First-principles data

With r2SCAN+rVV10, we obtain for the band of the Si-O stretch of OH bonded to Hf and Si (mixed with the motion of the slab's own bonds; one mode per cell) at the reacting site before the step Hf-O-H* + ZrCl4 → Hf-O-ZrCl3* + HCl (earlier: HfCl4 binds at O-H and loses Cl as HCl, then H2O replaces the grafted group's Cl with OH, releasing HCl (three times)) on α-cristobalite SiO2(101) with 4.9 single silanols per nm² (1.6 nm² cell) a mean length of the bonds involved in the stretch of 1.668 angstrom, a Cartesian interatomic force constant along the bond of 19.9 eV/Å² and a contribution of the assigned motion to the band of 41 %.
With r2SCAN+rVV10, we obtain for the band of the symmetric N-H stretch of NH2 bonded to Ge (one mode per cell) at the reacting site after the step NH3(g) → NH2* + H* (at the two atoms of one dimer (bare Ge and bare Ge)) on Si(001)-2×1 with adsorbed H on all spectator sites (cell area 2.4 nm²) (remark: the product may have lower forms) a mean length of the bonds involved in the stretch of 1.014 angstrom and a Cartesian interatomic force constant along the bond of 41.5 eV/Å².
With GGA-PBEsol, we obtain for the band of the symmetric N-H stretch of NH2 bonded to Si (2 modes per cell) at the reacting site after the step N-MoF5* + NH3 → N-MoF4(NH2)* + HF (earlier: MoF6 binds at N-H and loses F as HF; one surface proton had also moved) on β-Si3N4(0001) surface terminated with 6.0 NH2 and 6.0 NH per nm² (cell area 1.5 nm²) (remark: the product may have lower forms) a mean length of the bonds involved in the stretch of 1.022 angstrom.